Al$_6$PAs$_3$Sb$_2$ (Pm), Sn$_{\mathrm{Al}}$ center (site 2 of 6), 8.33% Sn doping; r2SCAN; a-axis lattice constant 7.124 Å; b-axis length 4.173 Å; c 10.10 Å; ⟨d$_{NN}$⟩ (dopant site, 4-fold coordination) 2.676 Å; ΔV/V (per-atom volumes) 2.018 %
MgHfZr$_6$ (P4/mmm), Ti$_{\mathrm{Zr}}$ center (next to 4 Hf and 8 Zr), substituted fraction x = 1/24; r2SCAN; near-Fermi-level density of states (DOS, window half-width ≈ 0.4 eV) 1.161 states/eV per atom
Cd$_3$Zn$_2$Se$_2$Te$_3$ (100) (Imm2), thickness t = 8.7 Å; HISS; ionization energy 6.0 eV
Pd8GaGe2 (Immm), (001) surface, 11.6 Å film; PBEsol; vacuum work function 4.9 eV
ordered Si$_{0.5}$Ge$_{0.25}$Sn$_{0.25}$ (R$\bar{3}$m), Sb$_{\mathrm{Si}}$ center (next to 3 Ge and 1 Sn), substituted fraction x = 1/16; optB88-vdW; near-Fermi-level density of states (DOS, window half-width ≈ 0.4 eV) 0.171 states/eV per atom
Co$_3$PdNi$_2$ (11$\bar{2}$0) (P$\bar{6}$m2), thickness t = 7.6 Å; r2SCAN; average nearest-neighbor distance 2.402 Å; slab thickness between the outermost nuclei 7.108 Å; minimum interatomic distance 2.333 Å
dimanganese boride (I4/mcm), O$_{\mathrm{B}}$ center, 25% O doping; HSE06; near-Fermi-level density of states (DOS, window half-width ≈ 0.4 eV) 0.483 states/eV per atom
Ag5Cu4 (Fmm2); PBEsol; formation energy 0.1 eV atom⁻¹
LuAuSi (11$\bar{2}$0) (P$\bar{6}$m2), thickness t = 6.4 Å; r2SCAN (remark: doubtful); vacuum work function 4.2 eV
Sc$_4$Pt$_3$Ga (R$\bar{3}$m); PBEsol; average volume per atom 18 Å3/atom
MgTi$_2$C (R$\bar{3}$m), Mg$_{\mathrm{Ti}}^{×}$ center, 28-site supercell, all Δμ = 0 relative to the elemental phases; PET-OMat-S (machine-learned potential); E$_{form}$ 1.9 eV
Pt$_2$Sn$_5$, (10$\bar{1}$1)-oriented film, ~8 Å thick; PBEsol; calculated band gap E$_g$ 0.0 eV
silver indium selenide (P2$_1$); MS0 (remark: doubtful: it includes the strain energy of another functional's geometry); formation energy -0.4 eV atom⁻¹ [observed: AgInSe2 (I-42d): formation enthalpy -241.8 kJ/mol]
ZnGeO3 (Pnma), Se substituting for Zn, 1 in 8; HSE06; ΔE$_{sub}$ 5.2 eV
Ti$_3$Ta$_2$Ge$_3$ (P6$_3$/mcm), V$_{\mathrm{Ti}}^{×}$ center, supercell of 32 atoms; HSE06; near-Fermi-level density of states (DOS, window half-width ≈ 0.4 eV) 0.413 states/eV per atom
Mg$_4$Sn$_3$ (100) (Immm), thickness t = 4.9 Å; r2SCAN; E$_{surf}$ 0.6 J m-2